Computed values

Q: What does optB88-vdW give for Ba2 Cu1 Sn2 Zn1 [P-6m2, No. 187]?
A: The volume per atom is 32.1 Å3/atom.

Task: estimate the r²SCAN result for Co1 Mn1 Ni2 [R-3m, No. 166].
Answer: electronic DOS in a window of about ±0.2 eV centered on the Fermi energy 0.943 states/eV per atom, mean Fermi speed 3.123 10⁵ m/s, spin polarisation of the electronic states near the Fermi level -68.35 % and max. atomic spin moment ms 3.543 μB

Task: estimate the HSE06 result for L12 titanium trialuminide [Pm-3m, No. 221] (+3% shear, axes [110] and [001]) (remark: without LO-TO splitting).
Answer: highest Γ-point phonon frequency 363 cm^-1

Task: estimate the r²SCAN result for Ba3STe2 [I4/mmm].
Answer: theoretical minimum direct band gap 2.043 eV

Task: estimate the LAK result for TiZn2Sn [P4/mmm].
Answer: E_form -0.12 eV atom⁻¹

Q: What does PET-MAD-S 1.6 (machine-learned potential) give for IrAsTe [P213]?
A: The average κL at room temperature is 19.01 W m-1 K-1 and the directionally averaged lattice thermal conductivity at room temperature without isotope scattering is 19.43 W m-1 K-1.

Task: estimate the HSE06+D3 result for silyl chloride [Cmc2_1, No. 36] (at 4 GPa).
Answer: theoretical minimum direct band gap 6.574 eV

Task: estimate the PBEsol+D3(BJ) result for Al3 In1 [Cmmm, No. 65].
Answer: electronic DOS in a window of about ±0.2 eV centered on the Fermi energy 0.412 states/eV per atom